DFT results

β-Ga2O3 [C2/m], F on O's site next to interstitial O
functional: PBE0
remark: the host may rearrange around F_O–O_i(+1)
binding energy (positive if they attract) (F_O(+1) + O_i(0) → F_O–O_i(+1)): 0.19 eV

diamond cubic Si [Fd-3m], Pt on Si's site next to S on Si's site
functional: hybrid DFT (HSE06)
binding energy (positive if they attract) (Pt_Si(0) + S_Si(+2) → Pt_Si–S_Si(+2)): 1.28 eV
binding energy (positive if they attract) (Pt_Si(0) + S_Si(+1) → Pt_Si–S_Si(+1)): 1.53 eV
binding energy (positive if they attract) (Pt_Si(-1) + S_Si(+1) → Pt_Si–S_Si(0)): 1.69 eV
binding energy (positive if they attract) (Pt_Si(-1) + S_Si(0) + e⁻ → Pt_Si–S_Si(-2)): 1.68 eV

wurtzite AlN, complex of a Si dopant on an Al site and an Y dopant on an Al site
functional: PBE0
binding energy (positive if they attract) (Si_Al(+1) + Y_Al(0) → Si_Al–Y_Al(+1)): 0.13 eV
binding energy (positive if they attract) (Si_Al(-1) + Y_Al(0) → Si_Al–Y_Al(-1)): 0.59 eV

wurtzite GaN [P63mc], F on N's site next to Sc on Ga's site
functional: DFT (r2SCAN)
binding energy (positive if they attract) (F_N(+2) + Sc_Ga(0) → F_N–Sc_Ga(+2)): 0.33 eV
binding energy (positive if they attract) (F_N(0) + Sc_Ga(0) → F_N–Sc_Ga(0)): 0.55 eV

monoclinic HfO2 [P21/c], In on Hf's site next to interstitial Cu
functional: hybrid DFT (HSE06)
remark: the host may rearrange around In_Hf(+1)
binding energy (positive if they attract) (Fermi level at the host's own trapped hole's level): 0.38 eV

HfZrO4 [Pc], Al on Hf's site next to W on Hf's site, an ordered alloy
functional: hybrid DFT (HSE06)
remark: some electrons of Al_Hf–W_Hf(-5) may be the host's own; Al_Hf–W_Hf(-5) may not be converged; some electrons of W_Hf(-4) may be the host's own
binding energy (positive if they attract) (Al_Hf(-1) + W_Hf(-4) → Al_Hf–W_Hf(-5)): -0.06 eV

α-Al2O3, complex of a Ge dopant on an Al site and a Ge dopant on an Al site
functional: hybrid DFT (HSE06)
remark: some electrons of Ge_Al–Ge_Al(-4) may be the host's own; some electrons of Ge_Al(-3) may be the host's own
binding energy (positive if they attract) (Ge_Al(-3) + Ge_Al(-1) → Ge_Al–Ge_Al(-4)): -0.48 eV

4H-CSi, complex of a B dopant on a C site and a P dopant on a Si site
functional: DFT (r2SCAN)
binding energy (positive if they attract) (B_C(0) + P_Si(+1) → B_C–P_Si(+1)): 0.77 eV
binding energy (positive if they attract) (B_C(-1) + P_Si(+1) → B_C–P_Si(0)): 1.21 eV

c-In2O3, complex of a Hf dopant on an In site and a Mo dopant on an In site
functional: DFT (r2SCAN)
remark: Hf_In–Mo_In(+4) may not be converged
binding energy (positive if they attract) (Hf_In(+1) + Mo_In(+3) → Hf_In–Mo_In(+4)): -0.93 eV

ZrSiO4 [I41/amd], Al on Si's site next to Al on Si's site
functional: hybrid DFT (HSE06)
binding energy (positive if they attract) (Al_Si(0) + Al_Si(0) → Al_Si–Al_Si(0)): 0.88 eV
binding energy (positive if they attract) (Al_Si(-1) + Al_Si(-1) → Al_Si–Al_Si(-2)): -0.23 eV

rutile SnO2 [P42/mnm], Ga on Sn's site next to Zn on Sn's site
functional: PBE0
remark: the host may rearrange around Ga_Sn–Zn_Sn(-1)
binding energy (positive if they attract) (Ga_Sn(-1) + Zn_Sn(0) → Ga_Sn–Zn_Sn(-1)): 0.80 eV

hafnon (HfO4Si), complex of a F dopant on an O site and an O vacancy defect
functional: PBE0
remark: the host may rearrange around F_O(-1)
binding energy (positive if they attract) (F_O(-1) + v_O(0) → F_O–v_O(-1)): 0.19 eV
binding energy (positive if they attract) (F_O(-1) + v_O(-1) → F_O–v_O(-2)): 0.38 eV
binding energy (positive if they attract) (F_O(-1) + v_O(-2) → F_O–v_O(-3)): -0.08 eV